Simulation summary

When cotunnite-type barium dihydride (non-spin-polarized) is calculated with r2SCAN+rVV10, the calculated band gap is 3.20 eV. When SnMn6CrN2 in P4/mmm is calculated with r2SCAN, the density is 6.66 g/cm³, the energy above competing phases is 37 meV/atom, the cohesive energy is 3.88 eV/atom and the states at Fermi level is 0.43 per eV per atom. We ran r2SCAN on RuCuO4 in I41md and found that its bulk modulus is 204 GPa. When the (011) face of CrVP4O14 in P1 is calculated with r2SCAN+U+rVV10, the surface energy is 0.77 J/m2. We ran r2SCAN on PdMoHf2 in Fm-3m and found that its volume is 17.8 Å³/atom. We ran r2SCAN+rVV10 on AlTi2Ge3 in Amm2 and found that its energy of formation is -0.50 eV/atom. We ran r2SCAN on Ni2Y4C5 in Pmm2 and found that its energy of formation is -0.47 eV/atom. We ran r2SCAN on Zr2YN3 in P-3m1 and found that its phonon-limited resistivity at 300 K along the best direction in r2SCAN is 18.15 μΩ cm, its ratio of the highest to the lowest resistivity by direction in r2SCAN is 1.18, its phonon-limited resistivity at 77 K by Ziman's formula in r2SCAN is 1.54 μΩ cm, its rise of the phonon-limited resistivity with temperature at 300 K in r2SCAN is 0.440 % per K, its Drude lifetime of the electrons at 300 K in r2SCAN is 6.7 fs and its plasma energy in r2SCAN is 6.17 eV. We ran r2SCAN on Sc5As2Se in Pnma and found that its surface energy of the lowest termination of the easiest face is 0.93 J/m². We ran DD-r2SCANH on Li2C2O2N8·4H2O in P-1 and found that its calculated band gap is 6.35 eV. When Ba2S3 in I41md is calculated with HSEsol, the calculated band gap is 2.53 eV. When Sc2Ti in I4/mmm (no spin) is calculated with r2SCAN, the energy of formation is 0.14 eV/atom. When the (10-10) face of Ga2Rh3La in P6/mmm is calculated with r2SCAN (remark: perhaps lowered by a distortion), the surface energy is 1.64 J/m2. When the (0001) face of MoLiN2 in R3m (slab: large) is calculated with r2SCAN, the adsorption energy of OH by r2SCAN is -0.614 eV. We ran r2SCAN on a neutral N vacancy in Th4N3 in I4/mmm (N-rich) and found that its defect formation energy is 3.69 eV. When the (210) face of full-Heusler GaFeCo2 is calculated with r2SCAN, the surface energy is 2.45 J/m2. When AlPr2Te in Cmcm is calculated with r2SCAN, the volume is 31.0 Å³/atom. When the (0001) surface of W3MoSe8 in P-6m2 is calculated with band alignment in G0W0 (on r2SCAN's bands), the ionisation energy by G0W0 is 5.59 eV and the electron affinity by G0W0 at the most stable face is 4.21 eV. When the (100) surface of CuAu-ordered GaAlAs2 in P-4m2 is calculated with HSE06, as a correction to r2SCAN+rVV10, the ionisation energy by HSE06 is 5.54 eV and the electron affinity by HSE06 at the most stable face is 3.67 eV. We ran r2SCAN on the (101) face of Ga16Ag15KSe24S8 in P1 (remark: perhaps lowered by a distortion) and found that its surface energy is 0.49 J/m2. We ran r2SCAN+rVV10 on Zn2MgTe3 in Cc and found that its density is 4.99 g/cm³, its energy above competing phases is 15 meV/atom and its cohesive energy is 2.80 eV/atom. When the (114) face of Pt4Y3Si4 in Immm is calculated with r2SCAN, the work function is 4.01 eV. We ran r2SCAN on the (100) surface of Zn2GeSiP4 in I-4 (remark: on (100), nearest to Zn) and found that its barrier to splitting adsorbed H2 in r2SCAN is 0.49 eV, its barrier to splitting gaseous H2 in r2SCAN is 0.443 eV and its transition-state energy for splitting H2 in r2SCAN is 0.44 eV. We ran r2SCAN+U on Mn2CaF6 in I4/mmm and found that its volume is 12.2 Å³/atom. When the (0001) face of hcp elemental cadmium in P63/mmc is calculated with r2SCAN, the adsorption energy of H by r2SCAN is 0.86 eV, the adsorption energy of CO by r2SCAN is -0.02 eV and the adsorption energy of H less that of CO by r2SCAN is 0.88 eV. We ran the study of a defect (r2SCAN, along one configuration coordinate) on Ag_Mg in chalcopyrite magnesium germanium diphosphide and found that its width of the defect's emission band at half its height, at 300 K is 0.21 eV and its defect's Huang-Rhys factor is 4.4. We ran r2SCAN on the (100) face of Zr3MgN4 in I4/mmm (remark: on (100), C next to Zr, H to N) and found that its energy of CH4's fragments side by side in r2SCAN is 0.70 eV. When Cs2WO4 (caesium tungstate) in Pnma is calculated with r2SCAN, the density is 5.19 g/cm³, the energy above competing phases is -139 meV/atom and the cohesive energy is 5.33 eV/atom. When ordered GeTe0.5Se0.5 in Pmc21 is calculated with r2SCAN+D4, the net moment is 0.00 μB/atom. We ran r2SCAN on the (011) surface of NiPtGe2 in P21/m (no spin) and found that its work function is 4.79 eV. We ran a search for hops corrected in HSE06 (with a learned potential, which alone relaxed some or all structures) on Sc2MnO4 in Fd-3m and found that its migration barrier for interstitial Cu along the easiest path, by HSE06 is 0.442 eV. When ScLa3O6 in R-3 is calculated with G0W0@r2SCAN (with r2SCAN's spin-orbit coupling added), the calculated least direct gap by G0W0 with spin-orbit coupling is 6.50 eV and the calculated excess of the least direct gap over the band gap by G0W0 with spin-orbit coupling is 0.00 eV.